r2SCAN predicts that Sr2PdSi3 [P6/mmm] has a unscreened plasma energy of free electrons of 2.98 eV, a lowest plasmon of 13.31 eV, a sunlight absorbed by an opaque piece of 57 %, a daylight through a 10 nm film of 39 %, a width of hyperbolic range of 0.00 eV and a mean interband ε2 from 800 to 2500 nm of 17.
r2SCAN predicts that AlHfNi2 [No. 194] has a unscreened plasma energy of free electrons of 4.50 eV, a least unscreened plasma energy over polarisations of 3.69 eV, a lowest plasmon of 16.33 eV, a sunlight absorbed by an opaque piece of 48 %, a daylight through a 10 nm film of 33 % and a width of hyperbolic range of 0.00 eV.
r2SCAN gives Sr2MgPd4P3 [P-4m2] a unscreened plasma energy of free electrons of 3.80 eV, a least unscreened plasma energy over polarisations of 3.33 eV, a lowest plasmon of 14.28 eV, a plasmonic quality −ε1/ε2 at 633 nm of 0.31, a sunlight absorbed by an opaque piece of 47 % and a daylight through a 10 nm film of 46 %.
r2SCAN predicts that ZrZnIn [P63/mmc] has a unscreened plasma energy of free electrons of 3.52 eV, a least unscreened plasma energy over polarisations of 2.27 eV, a lowest plasmon of 14.27 eV, a sunlight absorbed by an opaque piece of 49 %, a daylight through a 10 nm film of 28 % and a width of hyperbolic range of 0.00 eV.
r2SCAN gives Co4ZnSe8 [No. 216] a unscreened plasma energy of free electrons of 2.28 eV, a lowest plasmon of 20.62 eV, a sunlight absorbed by an opaque piece of 56 %, a daylight through a 10 nm film of 35 % and a mean interband ε2 from 800 to 2500 nm of 20.
r2SCAN predicts that ZnPd5P [No. 123] has a unscreened plasma energy of free electrons of 4.66 eV, a least unscreened plasma energy over polarisations of 4.44 eV, a plasmonic quality −ε1/ε2 at 633 nm of 0.16, a sunlight absorbed by an opaque piece of 39 %, a daylight through a 10 nm film of 19 % and a width of hyperbolic range of 0.00 eV.
r2SCAN predicts that LaMg2Ag2 [I4/mmm] has a unscreened plasma energy of free electrons of 5.26 eV, a least unscreened plasma energy over polarisations of 5.01 eV, a lowest plasmon of 10.32 eV, a plasmonic quality −ε1/ε2 at 633 nm of 0.93, a sunlight absorbed by an opaque piece of 29 % and a daylight through a 10 nm film of 38 %.
r2SCAN predicts that Ga4Zr8CN3 [No. 164] has a unscreened plasma energy of free electrons of 3.27 eV, a least unscreened plasma energy over polarisations of 2.59 eV, a lowest plasmon of 15.33 eV, a sunlight absorbed by an opaque piece of 45 %, a daylight through a 10 nm film of 20 % and a width of hyperbolic range of 0.00 eV.
r2SCAN predicts that Pt2Ru2Ni [No. 139] has a unscreened plasma energy of free electrons of 6.57 eV, a least unscreened plasma energy over polarisations of 4.96 eV, a plasmonic quality −ε1/ε2 at 633 nm of 0.62, a sunlight absorbed by an opaque piece of 23 %, a daylight through a 10 nm film of 10 % and a width of hyperbolic range of 0.00 eV.
r2SCAN gives ZnIrNiZr [No. 119] a unscreened plasma energy of free electrons of 4.68 eV, a least unscreened plasma energy over polarisations of 2.51 eV, a lowest plasmon of 15.43 eV, a plasmonic quality −ε1/ε2 at 633 nm of 0.02, a sunlight absorbed by an opaque piece of 42 % and a daylight through a 10 nm film of 23 %.
r2SCAN predicts that RhRuNiNb [No. 47] has a unscreened plasma energy of free electrons of 5.26 eV, a least unscreened plasma energy over polarisations of 4.51 eV, a lowest plasmon of 9.64 eV, a sunlight absorbed by an opaque piece of 34 %, a daylight through a 10 nm film of 8 % and a width of hyperbolic range of 0.00 eV.
r2SCAN gives ordered ScMg0.5Zn0.5Au2 [No. 166] a unscreened plasma energy of free electrons of 6.02 eV, a lowest plasmon of 11.73 eV, a plasmonic quality −ε1/ε2 at 633 nm of 1.4, a sunlight absorbed by an opaque piece of 28 %, a daylight through a 10 nm film of 49 % and a width of hyperbolic range of 0.00 eV.
r2SCAN gives SnIn2Pd4La [No. 166] a unscreened plasma energy of free electrons of 5.26 eV, a least unscreened plasma energy over polarisations of 4.06 eV, a lowest plasmon of 11.67 eV, a plasmonic quality −ε1/ε2 at 633 nm of 0.85, a sunlight absorbed by an opaque piece of 34 % and a daylight through a 10 nm film of 44 %.
r2SCAN gives MnHoGe [No. 62] a unscreened plasma energy of free electrons of 1.94 eV, a least unscreened plasma energy over polarisations of 1.82 eV, a lowest plasmon of 15.65 eV, a sunlight absorbed by an opaque piece of 52 %, a daylight through a 10 nm film of 29 % and a width of hyperbolic range of 0.00 eV.
r2SCAN predicts that Mo5W4Ta [No. 123] has a unscreened plasma energy of free electrons of 6.69 eV, a least unscreened plasma energy over polarisations of 6.23 eV, a lowest plasmon of 12.27 eV, a plasmonic quality −ε1/ε2 at 633 nm of 0.05, a sunlight absorbed by an opaque piece of 36 % and a daylight through a 10 nm film of 19 %.
r2SCAN predicts that ScZrSn [P4/nmm] has a unscreened plasma energy of free electrons of 2.76 eV, a least unscreened plasma energy over polarisations of 1.44 eV, a lowest plasmon of 15.24 eV, a sunlight absorbed by an opaque piece of 47 %, a daylight through a 10 nm film of 21 % and a width of hyperbolic range of 0.00 eV.
r2SCAN predicts that Pt2TiIn [Pmmn] has a unscreened plasma energy of free electrons of 3.60 eV, a least unscreened plasma energy over polarisations of 3.10 eV, a lowest plasmon of 12.44 eV, a sunlight absorbed by an opaque piece of 46 %, a daylight through a 10 nm film of 24 % and a width of hyperbolic range of 0.00 eV.
r2SCAN gives In2AuCa [No. 63] a unscreened plasma energy of free electrons of 4.59 eV, a least unscreened plasma energy over polarisations of 4.13 eV, a lowest plasmon of 11.41 eV, a plasmonic quality −ε1/ε2 at 633 nm of 0.09, a sunlight absorbed by an opaque piece of 39 % and a daylight through a 10 nm film of 20 %.
r2SCAN gives Ag2Mg4Ca [No. 136] a unscreened plasma energy of free electrons of 5.49 eV, a least unscreened plasma energy over polarisations of 5.23 eV, a lowest plasmon of 9.41 eV, a plasmonic quality −ε1/ε2 at 633 nm of 1.3, a sunlight absorbed by an opaque piece of 21 % and a daylight through a 10 nm film of 29 %.
r2SCAN gives Ir5RuHf6 [No. 10] a unscreened plasma energy of free electrons of 3.91 eV, a least unscreened plasma energy over polarisations of 3.24 eV, a lowest plasmon of 15.89 eV, a sunlight absorbed by an opaque piece of 44 %, a daylight through a 10 nm film of 24 % and a width of hyperbolic range of 0.00 eV.
r2SCAN gives Pt5P2 [No. 15] a unscreened plasma energy of free electrons of 3.60 eV, a sunlight absorbed by an opaque piece of 42 %, a daylight through a 10 nm film of 21 % and a mean interband ε2 from 800 to 2500 nm of 36.
r2SCAN gives Ni3MgSi2 [No. 194] a unscreened plasma energy of free electrons of 5.62 eV, a least unscreened plasma energy over polarisations of 4.43 eV, a lowest plasmon of 18.90 eV, a plasmonic quality −ε1/ε2 at 633 nm of 0.36, a sunlight absorbed by an opaque piece of 39 % and a daylight through a 10 nm film of 33 %.
r2SCAN predicts that Al5Y4Si2 [No. 10] has a unscreened plasma energy of free electrons of 3.31 eV, a least unscreened plasma energy over polarisations of 2.80 eV, a lowest plasmon of 14.37 eV, a plasmonic quality −ε1/ε2 at 633 nm of 0.03, a sunlight absorbed by an opaque piece of 44 % and a daylight through a 10 nm film of 25 %.
r2SCAN gives RhSc3O [No. 63] a unscreened plasma energy of free electrons of 2.43 eV, a least unscreened plasma energy over polarisations of 1.90 eV, a lowest plasmon of 8.66 eV, a plasmonic quality −ε1/ε2 at 633 nm of 0.17, a sunlight absorbed by an opaque piece of 49 % and a daylight through a 10 nm film of 42 %.
r2SCAN gives Zr2HfCa3As6 [No. 12] a unscreened plasma energy of free electrons of 2.10 eV, a least unscreened plasma energy over polarisations of 1.80 eV, a lowest plasmon of 16.67 eV, a sunlight absorbed by an opaque piece of 58 %, a daylight through a 10 nm film of 44 % and a width of hyperbolic range of 0.00 eV.
r2SCAN predicts that RhNiLa4 [No. 11] has a unscreened plasma energy of free electrons of 3.11 eV, a least unscreened plasma energy over polarisations of 2.66 eV, a lowest plasmon of 10.76 eV, a plasmonic quality −ε1/ε2 at 633 nm of 0.29, a sunlight absorbed by an opaque piece of 38 % and a daylight through a 10 nm film of 27 %.
r2SCAN predicts that GaLaC [No. 12] has a unscreened plasma energy of free electrons of 2.83 eV, a least unscreened plasma energy over polarisations of 2.29 eV, a lowest plasmon of 12.86 eV, a sunlight absorbed by an opaque piece of 49 %, a daylight through a 10 nm film of 28 % and a width of hyperbolic range of 0.00 eV.
r2SCAN gives AlMn2Ti3 [No. 123] a unscreened plasma energy of free electrons of 3.16 eV, a least unscreened plasma energy over polarisations of 1.91 eV, a lowest plasmon of 16.38 eV, a sunlight absorbed by an opaque piece of 43 %, a daylight through a 10 nm film of 10 % and a width of hyperbolic range of 0.04 eV.
r2SCAN gives Zn2NiBa [No. 63] a unscreened plasma energy of free electrons of 4.14 eV, a least unscreened plasma energy over polarisations of 2.79 eV, a lowest plasmon of 9.69 eV, a plasmonic quality −ε1/ε2 at 633 nm of 0.51, a sunlight absorbed by an opaque piece of 39 % and a daylight through a 10 nm film of 36 %.
r2SCAN predicts that Nb8LiO10 [No. 141] has a unscreened plasma energy of free electrons of 1.74 eV, a least unscreened plasma energy over polarisations of 1.22 eV, a lowest plasmon of 13.32 eV, a sunlight absorbed by an opaque piece of 65 %, a daylight through a 10 nm film of 48 % and a width of hyperbolic range of 0.00 eV.
r2SCAN predicts that Sn3Ni2Ca2 [No. 12] has a unscreened plasma energy of free electrons of 4.15 eV, a least unscreened plasma energy over polarisations of 3.78 eV, a lowest plasmon of 13.21 eV, a sunlight absorbed by an opaque piece of 45 %, a daylight through a 10 nm film of 28 % and a width of hyperbolic range of 0.00 eV.
r2SCAN gives Ga4Au3MgY2 [No. 115] a unscreened plasma energy of free electrons of 5.06 eV, a least unscreened plasma energy over polarisations of 4.21 eV, a lowest plasmon of 13.35 eV, a plasmonic quality −ε1/ε2 at 633 nm of 0.07, a sunlight absorbed by an opaque piece of 39 % and a daylight through a 10 nm film of 29 %.